Calculated properties

| compound | symmetry | system | theory | remark | vibrational frequency below which modes carry 50% of the phonon heat flux [THz] | phonon mean free path Λ corresponding to a normalized cumulative thermal conductivity of 50% [nm] |
|---|---|---|---|---|---|---|
| 3C-SiC | F-43m, No. 216 | Mg_i, charge +2, no free-carrier scattering, 1e20 defects/cm³, 300 K, relaxation-time approximation | HSE06 (partly with r2SCAN force constants) + T-matrix and Boltzmann transport | the same calculation in r2SCAN missed its lab check on dopants that give free carriers; the defect's scattering is probably a little low; may not be converged in the phonon mesh | 3.3 | 1100 |